* hexagonal close-packed Ru(0001) with randomly deposited, annealed O at an areal density of 7.9 atoms/nm², mean of 2 realizations, slab cross-section 101 Å²: LAK + Boltzmann transport (remark: the same calculation in r2SCAN missed its lab check) surface diffuseness 1 − p (0 = fully specular) 0.779, Δρ·d per surface, thick-film limit 5.59 μΩ cm nm
* LaOs₄As₁₂ (lanthanum osmium arsenide) (Im3̄), structure optimized with r2SCAN: r²SCAN + Boltzmann transport with a constant relaxation time (remark: this method missed its lab check on Hall coefficients for a constant mean free path) ordinary Hall effect (OHE) coefficient at 295 K (weak field, negative for electrons) 15.4 ×10⁻¹⁰ m³/C
* Pt_5 on bare β-Mo₂N-type tetragonal W₂N(001), lowest total energy among the structures sampled, no cluster-surface reaction: r²SCAN+rVV10 (remark: this method missed its lab check; rests on an intact structure that is metastable against reacting with the surface; the program warned about an electronic state; the slab's magnetism may be an artefact; the surface is metastable, as it has a lower form) −E_form per atom of the adsorbed cluster, relative to isolated adatoms (positive = stable) -0.03 eV, detachment energy of one atom to an isolated adatom 0.49 eV, E_form per atom (vs. bulk metal) -0.45 eV, average binding energy per atom of the supported cluster, free-atom reference (positive = bound) 6.56 eV, fragmentation energy, N → 3 + 2 atoms, both fragments adsorbed 2.03 eV
* one absorbed water molecule (undissociated or split into a hydroxyl pair) in amorphous InGaZnO₄ prepared at a cooling rate of 270 K/ps, charge 0, as two hydroxyls, with O bonded to Ga at 1.85 Å, In at 2.09 Å, and O bonded to Zn at 1.96 Å, Zn at 2.01 Å, Zn at 2.15 Å: r2SCAN (remark: a learned potential made the glass) highest harmonic wavenumber of the defect with the host atoms frozen 3667 1/cm, average Bader charge of those O atoms -1.28 e
* GaAs (F-43m) with Sn on 3.12% of the Ga sites (6.9×10²⁰ cm⁻³), periodic array of neutral dopants, at the undoped r2SCAN lattice, no spin-orbit coupling: r2SCAN (remark: the same calculation in HSE06 missed its lab check) calculated doping-induced change in the separation of the host-like conduction and valence band edges -0.031 eV
* the (41-53) twin boundary in WC-type MoP: r2SCAN minimum Mo-Mo distance 2.82 Å, minimum Mo–P separation 2.36 Å, minimum P-P distance 2.22 Å
* isolated Zn adatom on single-layer MoS₂: r²SCAN+rVV10 shortest adatom–S bond length at the global-minimum site 3.22 Å, zad − z_top(clean) at the lowest-energy site 2.65 Å, QTAIM (Bader) charge at the minimum-energy site 0.10 e, adatom local spin magnetic moment, magnitude, by Hirshfeld analysis at the energetically most favourable site 0.00 μ_B
* gaseous Mo(PhEt)(CO)2⁺, doublet, cation of: dicarbonyl(ethylbenzene)molybdenum: B2GP-PLYP-D3(BJ)//ωB97X-D3(BJ) electronic energy of the quartet relative to the doublet 0.48 eV
* Ca + Pb system (two neutral atoms in free space), zero of energy at infinitely separated atoms, lowest electronic state obtained: scalar-relativistic r²SCAN (remark: not checked against measurements) interatomic potential at 0.7 Å 752.0 eV, interatomic potential at 0.8 Å 458.3 eV, interatomic potential at 0.9 Å 292.1 eV
* clean W(110) surface, reaction Hf(OtBu)4 → Hf(OtBu)3* + OtBu* (Hf(OtBu)4 = tetrakis(tert-butoxo)hafnium) at a full inhibitor layer of butanethiol (bound by BuSH → C4H9* + S* + ½ H2; 2.7 per nm²), less one molecule per cell,, surface cell area 1.48 nm², p = 10 Pa: transition-state theory on rev-vdW-DF2//r²SCAN+rVV10 (remark: not checked against measurements; from a constrained structure, not a true saddle; the inhibitors move aside, over an unknown barrier; with estimated vibrations) common logarithm of the forward reaction rate coefficient (per second, from the adsorbed state) at 250 °C -2.2
* bare Si(001)-(2×1) surface with rebonded SB steps, reaction Si2H6(g) → Si2H5* + H* (dissociative adsorption) at two neighbouring rebonded atoms at a step's foot (bare Si and bare Si), cell cross-section 4.73 nm² parallel to the surface: r²SCAN+rVV10 (remark: other bonds change too; the steps were kept buckled, though a level form with spins is lower in some methods) zero-point energy correction to the activation energy from the adsorbed state -0.04 eV, change in zero-point energy on adsorption, before reaction 0.02 eV
* gas-phase abstraction Ru(cymene)(tmm) + OH → Ru(cyclo[C(CH(CH3)2)CHCHC(CH2)CHCH])(tmm) + H2O, cymene: p-cymene, tmm: trimethylenemethane: ωB97M-V//ωB97X-D3(BJ) (remark: this method missed its lab check on transition metals' reaction enthalpies) enthalpy change of the reaction at 298 K -104.9 kJ/mol, Gibbs free energy change for the reaction at 100 °C and 1 bar -105.4 kJ/mol, Gibbs free energy change for the reaction at 200 °C and 1 bar -105.9 kJ/mol, Gibbs free energy change for the reaction at 300 °C and 1 bar -106.3 kJ/mol, Gibbs free energy change for the reaction at 400 °C and 1 bar -106.9 kJ/mol
* ordered Hf₀.₅Zr₀.₅O₂ (Pc), Mg(Hf), total spin moment of 1 μB in the +1 charge state and 0 μB in the 0 charge state, with a metastable structure in the 0 charge state: r2SCAN (remark: the same atoms are lower as another defect; the host also self-traps holes; such energies were too low in their lab check) vertical valence-band-to-defect transition energy, initial charge +1 1.40 eV
* gaseous Sn(acac)2, name: bis(acetylacetonato)tin: binary-encounter-Bethe (BEB) theory on Hartree-Fock orbitals with an ωB97M-V threshold (remark: not checked against measurements) total electron-impact ionization cross section at 10 eV 0.604 Å², total electron-impact ionization cross section at 12 eV 1.74 Å², total electron-impact ionization cross section at 15 eV 3.89 Å², total electron-impact ionization cross section at 20 eV 9.75 Å², total electron-impact ionization cross section at 30 eV 19.4 Å², total electron-impact ionization cross section at 50 eV 28.2 Å²
* S-substitutional Ga in freestanding ML 2H-WS₂: rev-vdW-DF2 (remark: not checked against measurements) formation energy of the neutral defect relative to solid Ga and α-S 3.42 eV
* hydroxylated m-HfO₂(1̄11) slab with 2.3 singly coordinated and 2.3 bridge-bonded OH groups per nm² of surface, Si atom (bonded to O and 3 C) of intact adsorbed SiMe3(OMe), adsorbate coverage of 0.76 per nm²: PBEsol ΔSCF on r²SCAN+rVV10 geometries (remark: its lab check passed, but had no case like this; at best metastable, as a reacted form is lower) Si 2p3/2 core ionization energy (relative to the vacuum level of the surface with no adsorbate, calibrated using one experimental peak) 106.48 eV
* TiN (titanium nitride) (Fm3̄m), free-standing [110] nanowire (d = 0.98 nm), 24 atoms/cell, cell formula Ti₁₂N₁₂: r2SCAN N_broken/N_bulk for bonds no longer than 2.54 Å in the ideal cut 21 %, share of atoms with fewer nearest neighbours than in the bulk (ideal cut) 58 %
* the gas-phase ion-pair formation e⁻ + Zr(NH2)3(NMe2) → Zr(NH2)2(NMe2)⁺ + NH2⁻ + e⁻: PBE0-D3(BJ)//ωB97X-D3(BJ) (remark: not checked against measurements) thermodynamic threshold (T = 0 K) 9.03 eV
* 2H-MoSe₂, Ti(Mo): DD-RSH-CAM (remark: this method missed its lab check on levels) no-phonon line energy for hole trapping by the defect in charge state -2 0.74 eV, reorganization energy for hole capture by the q = -2 defect 0.02 eV, PL band maximum ħω_max for radiative capture of a VBM hole in charge state -2 0.72 eV, free-to-bound emission linewidth at 300 K (hole capture in charge state -2) 0.07 eV
* gaseous CF3COMe, name: 1,1,1-trifluoroacetone: ωB97X-D3(BJ) greatest internuclear distance among the carbon–fluorine bonds 1.347 Å
* gas-phase dissociative electron attachment e⁻ + SiMe2F(NHSiMe3) → SiMeF(NHSiMe3)⁻ + CH3: B2GP-PLYP-D3(BJ)//ωB97X-D3(BJ) (remark: not checked against measurements) thermodynamic threshold (T = 0 K) 2.73 eV
* a shorted capacitor of wurtzite AlN (0001) between Rh(001) electrodes, 8 cation planes thick, fcc Rh strained to fit the film, abrupt single-domain model: TASK on r²SCAN+rVV10 geometries (remark: the same calculation in r2SCAN+rVV10 missed its lab check; includes any change in the interface's bonding) electron barrier change ΔΦn upon polarization switching (away from the electrode minus toward it) 0.07 eV
* gas-phase dissociative electron attachment e⁻ + SiH3(NsBu2) → SiH3 + NsBu2⁻: B2GP-PLYP-D3(BJ)//ωB97X-D3(BJ) (remark: not checked against measurements) thermodynamic threshold (T = 0 K) 2.88 eV
* dissociative electron ionisation of isolated RuF(CO) (products: RuF, CO⁺, 2 e⁻): B2GP-PLYP-D3(BJ)//ωB97X-D3(BJ) (remark: not checked against measurements) thermodynamic threshold (T = 0 K) 16.14 eV